DFT results

[GFN1-xTB (tight binding)] ordered Si₀.₅Ge₀.₅ (P2₁/m) (remark: doubtful): m_e* = 0.31 m₀
[PBEsol] GeSi2N4 (Cc), -1.5% biaxial strain in the (001) plane: m_e* = 0.69 m₀
[LDA] Hf₃SSe₅ (R3), -0.5% biaxial strain in the (0001) plane: m_e* = 0.43 m₀
[r²SCAN] PtSe₂, isolated sheet, +0.5% uniaxial strain in its plane, at right angles to a shortest lattice vector (remark: doubtful): m_e* = 0.31 m₀
[PBE] Cd3MnS4 (Pmm2): m_e* = 0.20 m₀
[PBE] GeWO₅ (I4mm): m_e* = 1.05 m₀
[PBEsol] SrHfO₂F₂ (R3m): m_e* = 1.78 m₀
[PBE+D3(BJ)] ordered In₀.₂₅Ga₀.₇₅S (P3m1): m_e* = 0.18 m₀
[r2SCAN+D3(BJ)] orthorhombic SiSe₂, -0.75% biaxial strain in the (001) plane: m_e* = 0.65 m₀
[LDA] GaAlN2 (P3m1), +1.5% biaxial strain in the (11-20) plane: m_e* = 0.24 m₀
[PBEsol] CuAlTe2, sheet, +6% uniaxial strain in its plane, at right angles to a shortest lattice vector, other dimensions held: m_e* = 0.21 m₀
[r2SCAN+rVV10] ordered Mo₀.₇₅W₀.₂₅Se₂ (Imm2) (remark: doubtful): m_e* = 0.58 m₀
[LDA] YScIn2N4 (Fmmm), +3% uniaxial strain along [010]: m_e* = 0.18 m₀
[WC] Mg₂HgSeTe₂ (P3m1): m_e* = 0.09 m₀
[PW91] BaAg₂O₂ (I4₁/amd) (remark: doubtful: the differences between the cells may be largely numerical noise or rounding): m_e* = 0.76 m₀
[GLLB-SC] H₄ScNF₄ (I4/mcm), at 6 GPa: m_e* = 0.63 m₀